Formula	Space group	Theory	Result
BiScO4	P4/m, no. 83	HSE06	atomic volume 16 A^3/atom
(213) tricobalt boride surface	I4/mcm, no. 140	r2SCAN	workfunction 4.8 eV
(100) iron monoxide surface	I4/mmm, no. 139	r2SCAN+U+rVV10	surface energy per unit area 1.1 J/m2
magnesium boronitride	P63/mmc, no. 194	r2SCAN+rVV10	formation enthalpy -1.1 eV atom⁻¹
CsCa2Cl5	P-1, no. 2	r2SCAN+rVV10	atomic volume 35 A^3/atom
(001) Mo9O23F8 surface	P1, no. 1	r2SCAN+U+rVV10	surface energy per unit area 0.1 J/m2
HgBe3Te4	P-4m2, no. 115	r2SCAN+rVV10	atomic volume 25 A^3/atom
Ag3Hg2Zn2	I4/mmm, no. 139	r2SCAN	atomic volume 18 A^3/atom
YZr36Ni11N12	Pmm2, no. 25	r2SCAN	magnetic moment 0.0 μB per atom
NaGdGe28Te6Se24	Pm, no. 6	r2SCAN	calculated Eg 0.9 eV
Ti2GeSi3	Amm2, no. 38	r2SCAN	B0 129 GPa
SrPbSe2	Fd-3m, no. 227	HSEsol	magnetic moment 0.0 μB per atom